Calculated properties

When tetragonal Cs2PoI6 [I4/m] is calculated with r2SCAN meta-GGA (remark: without LO-TO splitting), the highest phonon wavenumber at q = 0 (without LO–TO splitting) is 137 1/cm.
We ran DFT (PBEsol) on rhombohedral ZnCN2 [R-3m] and found that its incompressibility is 124 GPa.